We ran HISS on InGa4P5 [R3m] (+1% uniaxial strain along [0001]) and found that its calculated lowest direct band-gap energy E_dir is 2.373 eV. When Y5InN6 [P2/m] (+1.6% biaxial strain in the (010) plane) is calculated with DFT-HSE06, the lowest zone-centre optic mode frequency (negative when imaginary) is 70.81 cm⁻¹. We ran AM05 on NaBa2AgBr6 [R3] (at 2 GPa) (remark: doubtful: it relaxed to a cell whose proportions differ from the given one's by over 8%) and found that its calculated lowest direct band-gap energy E_dir is 3.038 eV. We ran WC on KAlSbH [R3m] and found that its calculated lowest direct band-gap energy E_dir is 1.913 eV. We ran PBEsol+SOC on CoNiTe2O2 [P4mm] and found that its net spin moment is 0.12 μ_B/atom. When ZrPdSn [P63mc] is calculated with MACE-MPA-0 (machine-learned potential), the Voigt–Reuss–Hill shear modulus is 48.03 GPa, the Young's modulus E in the Hill approximation is 124.3 GPa, the c11 is 210.3 GPa, the c12 is 120.4 GPa, the c13 is 72.18 GPa and the c33 is 88.44 GPa. We ran PET-OMat-S (machine-learned potential) on Ni2Ir [P-6m2] and found that its volume per atom is 12.4 Å³/atom. When SrGa2Se2Te2 [Cccm] is calculated with DFT (LDA), the direction-averaged hole mass mh (harmonic mean) is 0.561 m_0.